Calculated properties

KBBF (KBe<sub>2</sub>BO<sub>3</sub>F<sub>2</sub>), -2.25% biaxial strain in the (0001) plane; PBE; (0001) out-of-plane strain 2.450 %
akimotoite (magnesium metasilicate), +1.5% biaxial strain in the (0001) plane; PBEsol; (0001) out-of-plane strain -0.665 %
Pb4S3Se (R-3m), -4.5% biaxial strain in the (0001) plane; PBEsol; (0001) out-of-plane strain 4.914 %
ScGe<sub>2</sub>SbTe<sub>5</sub> (P3m1), -3% biaxial strain in the (0001) plane; rev-vdW-DF2; (0001) out-of-plane strain 2.399 %
CrMoCN (P3m1), -2% biaxial strain in the (0001) plane; PBEsol; (0001) out-of-plane strain 1.995 %
InSbNP (P3m1), +1% biaxial strain in the (0001) plane; PBE+D3(BJ); (0001) out-of-plane strain -0.598 %
W<sub>5</sub>Ge<sub>3</sub> (P6<sub>3</sub>/mcm), +1.5% biaxial strain in the (0001) plane; PBEsol; (0001) out-of-plane strain -1.095 %
ordered Ta<sub>0.5</sub>Nb<sub>0.5</sub>C (P-6), +2.4% biaxial strain in the (0001) plane; r2SCAN; (0001) out-of-plane strain -1.848 %
In3GaSe3S (P3m1), -2% biaxial strain in the (0001) plane; r2SCAN+D3(BJ); (0001) out-of-plane strain 1.219 %
Sn3Ge7 (R3m), +1.5% biaxial strain in the (0001) plane; PBE; (0001) out-of-plane strain -0.697 %
RuCo<sub>2</sub>NiSi<sub>8</sub> (R3m), +1.5% biaxial strain in the (0001) plane; PBE; (0001) out-of-plane strain -1.198 %
In<sub>4</sub>TeSe<sub>2</sub>S (R3m), -2.25% biaxial strain in the (0001) plane; PBE+D3(BJ); (0001) out-of-plane strain 1.684 %
1T-titanium diselenide (P-3m1), +2% biaxial strain in the (0001) plane; PBE+D3(BJ); (0001) out-of-plane strain -0.943 %
Ge<sub>3</sub>C<sub>2</sub>S<sub>2</sub> (P3), +1% biaxial strain in the (0001) plane; r2SCAN; (0001) out-of-plane strain -0.066 %
Mn<sub>3</sub>IrAl<sub>3</sub>Sn (P-6m2), -0.8% biaxial strain in the (0001) plane; PBE; (0001) out-of-plane strain 0.516 %
ordered Ga<sub>0.25</sub>Al<sub>0.75</sub>Sb (R3m), -1.5% biaxial strain in the (0001) plane; PBE; (0001) out-of-plane strain 0.759 %
Ru<sub>3</sub>Ni (P-6m2), +2% biaxial strain in the (0001) plane; PBE; (0001) out-of-plane strain -1.172 %
ZrPCl (P3m1), +0.8% biaxial strain in the (0001) plane; PBE+D3(BJ); (0001) out-of-plane strain -0.357 %
boron oxide (R-3c), +2% biaxial strain in the (0001) plane; r2SCAN+rVV10; (0001) out-of-plane strain 0.431 %
Cd<sub>2</sub>TiSnO<sub>6</sub> (R3), -1% biaxial strain in the (0001) plane; r2SCAN; (0001) out-of-plane strain 1.044 %
InAl3O6 (R3), -1.2% biaxial strain in the (0001) plane; PBEsol; (0001) out-of-plane strain 0.773 %
WSTe (R3m), +1% biaxial strain in the (0001) plane; PBE+D3(BJ); (0001) out-of-plane strain -0.590 %
Cd<sub>2</sub>Zn<sub>2</sub>S<sub>3</sub>Se (P3m1), +1.5% biaxial strain in the (0001) plane; PBEsol; (0001) out-of-plane strain -1.108 %
ordered Sn<sub>0.125</sub>Si<sub>0.875</sub> (R3m), +1% biaxial strain in the (0001) plane; PBE; (0001) out-of-plane strain -0.390 %
Mn<sub>3</sub>Co<sub>4</sub> (R-3m), -3% biaxial strain in the (0001) plane; LDA; (0001) out-of-plane strain 1.454 %
WZ indium arsenide, +3% biaxial strain in the (0001) plane; PBE; (0001) out-of-plane strain -1.509 %
SnSi<sub>5</sub> (P3m1), +2.4% biaxial strain in the (0001) plane; r2SCAN; (0001) out-of-plane strain -0.909 %
hexagonal iron selenide, -1.5% biaxial strain in the (0001) plane; PBE; (0001) out-of-plane strain 1.024 %
hexagonal tungsten carbide, -1% biaxial strain in the (0001) plane; PBE; (0001) out-of-plane strain 0.367 %
TiNbRu<sub>4</sub>Al<sub>2</sub> (R-3m), -0.5% biaxial strain in the (0001) plane; r2SCAN; (0001) out-of-plane strain 0.435 %
ordered W<sub>0.25</sub>Mo<sub>0.75</sub>S<sub>2</sub> (P-6m2), +2% biaxial strain in the (0001) plane; PBE+D3(BJ); (0001) out-of-plane strain -0.650 %
ordered W<sub>0.5</sub>Mo<sub>0.5</sub>S<sub>2</sub> (P-6m2), +3% biaxial strain in the (0001) plane; PBE+D3(BJ); (0001) out-of-plane strain -0.951 %